DFT results

Compound & Symmetry & System & Functional & Result \\
\hline
Mg$_2$Y$_3$C & Cmmm & - & r²SCAN & unscreened plasma energy of the conduction electrons 2.33 eV; lowest principal unscreened plasma frequency 1.48 eV; energy of the lowest plasmon mode 12.64 eV; negative of the ratio of the real to the imaginary part of the permittivity at 633 nm 0.28; solar absorptance of an opaque sample 46 %; daylight transmittance of a 10 nm film 38 % \\
EuScO3 & Pnma & - & r²SCAN & Sc-site V$_{zz}$ 1.17 ×10²¹ V/m²; asymmetry parameter of the electric field gradient at Sc 0.12; magnitude of the Sc quadrupole coupling constant 6.23 MHz; highest Sc NQR frequency 1.33 MHz \\
Al$_2$Ni$_6$Dy$_3$ & Im$\bar{3}$m & - & r²SCAN & Ni-site V$_{zz}$ -2.95 ×10²¹ V/m²; asymmetry parameter of the electric field gradient at Ni 0.12; magnitude of the Ni quadrupole coupling constant 11.6 MHz; highest Ni NQR frequency 5.80 MHz; Al-site V$_{zz}$ 2.04 ×10²¹ V/m²; asymmetry parameter of the electric field gradient at Al 0.00 \\
Hf$_3$C$_2$N & Immm & - & r²SCAN & reflectance trough wavelength 570 nm; reflectance at the dip minimum 25 % \\
CaSiTeO$_6$ & P$\bar{3}$1c & - & r²SCAN & enthalpy of formation -2.31 eV per atom \\
La$_2$B$_8$O$_{15}$ & P2/c & - & r²SCAN & elastic stiffness C44 103 GPa; elastic stiffness C55 146 GPa; elastic stiffness C66 145 GPa; elastic stiffness C15 3.4 GPa; elastic stiffness C25 12.8 GPa; elastic stiffness C35 -18.0 GPa \\
NiYBaO$_4$ & I4mm & - & r2SCAN+U & resistivity–mean free path product along the worst axis 309 ×10⁻¹⁶ Ω m²; spin polarisation of the current 100 % \\
CaRa$_2$C$_6$O$_6$N$_6$ & R$\bar{3}$ & - & r²SCAN & hole eff. mass (ab plane) 5.6 m_e; hole effective mass along the c axis 49 m_e \\
AlKBr$_6$ & P1 & - & r2SCAN+rVV10 shifted to the HSE06 gap & calculated excess of the optical onset over the energy gap 0.09 eV; threshold energy for direct absorption of 10 per micrometer 3.53 eV; α at 589 nm (direct transitions only) 0.00 per μm; theoretical maximum power conversion efficiency of a 0.5 μm thick solar cell from direct absorption 1.5 % \\
SnBaSeS & P6$_3$mc & 119Sn Mössbauer effect & r2SCAN+rVV10 & Sn isomer shift δ (vs. CaSnO$_3$ or SnO$_2$) 3.26 mm/s; quadrupolar splitting for Sn 1.53 mm/s; Sn-site V$_{zz}$ -18.5 ×10²¹ V/m²; asymmetry parameter of the electric field gradient at Sn 0.00 \\
CuLaSrGe$_3$ & Fmmm & - & r²SCAN & atomic volume 23.1 Å^3/atom \\
PuPaNa$_2$Se$_4$ & P2/m & - & r2SCAN+rVV10 & plasma frequency ω$_p$ 0.84 eV; rms band velocity at the Fermi level 1.36 ×10⁵ m/s; product of resistivity and mean free path 102 ×10⁻¹⁶ Ω m²; ħω_p,min 0.48 eV; max. plasma freq. 1.18 eV; ρλ product along the best axis 49.4 ×10⁻¹⁶ Ω m² \\